* Sb$_{4}$O$_{4}$BrF$_{3}$ in P2$_{1}$/m: r2SCAN+rVV10 with the gap of HSE06, with independent particles Im(ñ) of the film at 193 nm 1.18, film n at 193 nm 2.28
* NiTi2O5 in Cmcm: r2SCAN with the gap of HSE06, with independent particles Im(ñ) of the film at 193 nm 1.01, film n at 193 nm 2.64